Computed values

r²SCAN predicts that triclinic Ba<sub>4</sub>BO<sub>7</sub> (P1) (dopants on nearby sites) has a d<sub>min</sub>(B–B) of 1.471 Å.